DFT results

| Compound | Symmetry | System | Method | Remark | Result | lab value |
|---|---|---|---|---|---|---|
| PdTe2 | Pa-3 | neutral Te vacancy, 24-atom cell, Te-rich | r²SCAN+rVV10 | doubtful: it includes the strain energy of another functional's geometry | formation energy E_f 1.64 eV | - |
| In2S3 | R-3c | (0001) surface, 8.8 Å film | HSE06@PBE | - | calculated smallest valence-to-conduction band gap at the same k-point 2.720 eV | bulk In2S3 (β, I41/amd): smallest direct gap = 2.03 eV (300 K, optical) |
| W2NiCuAl4 | P4/mmm | - | SCAN | - | N(E) within ~0.4 eV of E_F 0.702 states/eV per atom | - |
| Al₂Ga₃P₄As | Cm, No. 8 | - | PBEsol | - | longitudinal wave velocity of the polycrystalline aggregate 6.298 km/s; transverse acoustic velocity v_T in polycrystalline form 3.602 km/s; Debye temperature Θ_D from the average sound velocity 433.8 K | - |
| Ta₂MgO₆(001) surface | P4₂/mnm, No. 136 | 13.8 Å thin film | PBEsol | - | EA 4.82 eV | - |
| WS₂ | - | P dopant on a S site (P_S) in a sheet, in-plane ε_xx = ε_yy = -2%, 1/24 substitution | revPBE | doubtful | work function φ 5.55 eV | - |
| NdCsTe₂(11-20) surface | R-3m, No. 166 | 4.6 Å thin film | PBEsol | not the ground state | E_surf 0.35 J m⁻² | - |
| ScS | - | slab cut parallel to the (110) plane, approximately 9 Å thick, with Pb on the outermost Sc sites | PBEsol | - | work function φ 3.11 eV | - |
| Co₂WHfSi₂(010) surface | Pmc2₁, No. 26 | 14.1 Å thin film | PBE | - | avg. NN distance r_NN 2.396 Å; film thickness (nucleus to nucleus) 12.92 Å; minimum distance between any two atoms 2.264 Å | - |
| Fe(110) surface | Fm-3m, No. 225 | 8.4 Å thin film | EAM (force field) | - | E_surf 2.38 J m⁻² | Fe (bcc, Im-3m): mean surface energy = 2.1 J/m² |
| SnZnHf₄(010) surface | C2/m, No. 12 | 5.4 Å thin film | PET-OMat-S (machine-learned potential) | - | E_surf 1.69 J m⁻² | - |
| Zr2SiGe3 | Cm | - | PBEsol | - | N(E) within ~0.4 eV of E_F 0.269 states/eV per atom; mixing energy relative to ZrGe₂ and ZrSi₂ in the Cmcm structure 10.84 meV/atom | - |
| LiPS3 | C2/m | (110) surface, 22.5 Å film | PBE | - | E_vac − E_VBM 6.43 eV | - |
| BiSbTe3 | R3m | sheet, 2 layers | PBE+D3(BJ) | doubtful | E_vac − E_VBM 4.83 eV | - |
| reidite (ZrSiO₄) | - | - | PBE+rVV10L | - | calculated smallest valence-to-conduction band gap at the same k-point 4.259 eV | - |
| SnSi4Ge5 | Cm | - | LDA | - | lattice parameter along the a axis 13.15 Å; b 3.968 Å; unit cell dimension c 9.721 Å | - |
| NiLa₂S₄(100) surface | I4/mmm, No. 139 | 9.4 Å thin film | PBE | - | E_surf 0.40 J m⁻² | - |
| tetragonal SiS₂ | - | - | PBE+D3 | doubtful: it includes the strain energy of another functional's geometry | formation energy -0.74 eV atom⁻¹ | SiS2 (Ibam): formation enthalpy = -250.6 kJ/mol (298 K) |
| Fe2CoPd | P4/mmm | (110) surface, 5.8 Å film | PBE | - | avg. NN distance r_NN 2.464 Å; film thickness (nucleus to nucleus) 3.950 Å; minimum distance between any two atoms 2.369 Å | - |
| PtNi6 | C2/m | - | LDA | - | minimum distance between any two atoms 2.388 Å | - |
| Mo₂AlKO₈ | P-3m1, No. 164 | neutral Mo-site vacancy (V_Mo), 36-atom supercell | PBE | - | average displacement of first-nearest-neighbor atoms away from the defect site -0.503 Å; max. displacement of host atoms 1.810 Å | - |
| α-quartz SiO2 | P3221 | (0001) surface, 7.3 Å film | LDA | - | EA 4.79 eV | SiO2 (amorphous): electron affinity = 0.9 eV (300 K, approximate) |
| Ga₆Se₃Te₂S | - | nanosheet | HSE06@PBE | doubtful | EA 3.18 eV | - |
| MoPb2 | P6222 | (0001) surface, 7.6 Å film | LDA | - | work function φ 4.02 eV | - |